First-principles data

We ran r2SCAN+rVV10 on the reaction O-H* + MoOCl4 → O-MoOCl3* + HCl at a full inhibitor layer of butylphosphonic acid (bound by BuPO3H2 + OH* → PC4H10O3* + H2O; 3.4 per nm²), less one molecule per cell, on amorphous SiO2 with 4.1 OH/nm² (1.45 nm² cell) (remark: not checked against measurements; one patch of a glass that a learned potential made; the slab has a lower form) and found that its apparent activation energy relative to the separated reactants is 0.75 eV, its reaction barrier from the adsorbed state is 2.06 eV, its E_TS(inhibited) − E_TS(uninhibited), each at its best site is 1.19 eV, its energy change of reaction from isolated reactants to adsorbed products is 0.01 eV and its reaction energy from the separated reactants to the separated products is 0.14 eV.

When the reaction Hf(NMe2)4 → Hf(NMe2)3* + NMe2* (Hf(NMe2)4 = tetrakis(dimethylamido)hafnium) at a full inhibitor layer of isopropanol (bound by iPrOH → C3H7O* + ½ H2; 4.0 per nm²) on bare W(110) (1.48 nm² cell) is calculated with rev-vdW-DF2//r2SCAN+rVV10 (remark: not checked against measurements; from a constrained structure, not a true saddle), the apparent activation energy relative to the separated reactants is 1.92 eV, the reaction barrier from the adsorbed state is 2.51 eV and the E_TS(inhibited) − E_TS(uninhibited), each at its best site is 4.92 eV.